{"formula": "cubic NbSrO3", "case": "(310) face", "xc": "DFT (r2SCAN)", "γ_surf [J m⁻²]": 1.33}
{"formula": "Th6K7F31", "sg": "R3", "case": "(02-21) face", "xc": "DFT (r2SCAN)", "remark": "perhaps lowered by a distortion", "γ_surf [J m⁻²]": 0.51}
{"formula": "BiSr6S2ClF10", "sg": "I4mm", "case": "(105) face", "xc": "r2SCAN+rVV10", "γ_surf [J m⁻²]": 0.66}
{"formula": "ZnPb3O4", "sg": "P-43n", "case": "(110) face", "xc": "DFT (r2SCAN)", "remark": "perhaps lowered by a distortion", "γ_surf [J m⁻²]": 0.07}
{"formula": "In5AsP4", "sg": "Cmc2_1", "case": "(010) face", "xc": "r2SCAN+rVV10", "γ_surf [J m⁻²]": 0.72}
{"formula": "Ti2Ni3Li4O9", "sg": "C2/m", "case": "(13-2) face", "xc": "DFT (r2SCAN)", "γ_surf [J m⁻²]": 0.92}
{"formula": "KTeO3", "sg": "Fm-3m", "case": "(221) face", "xc": "DFT (r2SCAN)", "remark": "may be polar", "γ_surf [J m⁻²]": 0.49}
{"formula": "GaPt3Ti3GeSi", "sg": "Cm", "case": "(100) face", "xc": "DFT (r2SCAN)", "γ_surf [J m⁻²]": 1.90}
{"formula": "SbTe4", "sg": "P2_1/m", "case": "(201) face", "xc": "r2SCAN+rVV10", "γ_surf [J m⁻²]": 0.30}
{"formula": "Sc2GeSi", "sg": "Amm2", "case": "(100) face", "xc": "r2SCAN+rVV10", "γ_surf [J m⁻²]": 1.54}
{"formula": "Pd3BaSb4", "sg": "Cmcm", "case": "(010) face", "xc": "DFT (r2SCAN)", "γ_surf [J m⁻²]": 0.51}
{"formula": "VTiO4", "sg": "Cmmm", "case": "(010) face", "xc": "DFT (PBEsol)", "γ_surf [J m⁻²]": 0.39}
{"formula": "Be3WMg2C4", "sg": "P-3m1", "case": "(20-21) face", "xc": "DFT (r2SCAN)", "γ_surf [J m⁻²]": 1.53}
{"formula": "Au2AgPd2", "sg": "Cmmm", "case": "(100) face", "xc": "DFT (r2SCAN)", "γ_surf [J m⁻²]": 1.33}
{"formula": "chalcopyrite CdSiP2", "case": "(110) face", "xc": "DFT (r2SCAN)", "γ_surf [J m⁻²]": 0.80}
{"formula": "CuMg2AlS4", "sg": "Pmn21", "case": "(110) surface", "xc": "DFT (r2SCAN)", "γ_surf [J m⁻²]": 0.50}
{"formula": "Co16Zr3Lu5", "sg": "P-43m", "case": "(111) face", "xc": "DFT (r2SCAN)", "γ_surf [J m⁻²]": 2.07}
{"formula": "CrTl2LiF6", "sg": "R-3m", "case": "(11-23) face", "xc": "DFT (r2SCAN)", "γ_surf [J m⁻²]": 0.37}
{"formula": "Ti4Hg3SrO12", "sg": "Im-3", "case": "(110) face", "xc": "DFT (r2SCAN)", "γ_surf [J m⁻²]": 1.04}
{"formula": "NiCoSi4", "sg": "P4/mmm", "case": "(112) face, without spin polarization", "xc": "DFT (r2SCAN)", "γ_surf [J m⁻²]": 1.75}
{"formula": "Cr3FeTb4O12", "sg": "P-1", "case": "(-112) face", "xc": "r2SCAN+rVV10", "γ_surf [J m⁻²]": 1.86}
{"formula": "Sm11Rh4Hg9", "sg": "Cmmm", "case": "(110) surface", "xc": "DFT (r2SCAN)", "γ_surf [J m⁻²]": 0.96}
{"formula": "TaTi2Sc7N10", "sg": "P2/m", "case": "(301) face", "xc": "DFT (r2SCAN)", "γ_surf [J m⁻²]": 1.40}
{"formula": "PtCs8", "sg": "I4/m", "case": "(110) face", "xc": "DFT (r2SCAN)", "γ_surf [J m⁻²]": 0.08}